Task: estimate the BEEF-vdW result for spherocobaltite (CoCO$_3$) (remark: in its own antiferromagnetic order).
Answer: net spin moment 0.00 μB per atom

Q: What does PBE+D3 give for CeTe$_3$ (Cmcm) (remark: in its own antiferromagnetic order)?
A: The net spin moment is 0.00 μB per atom.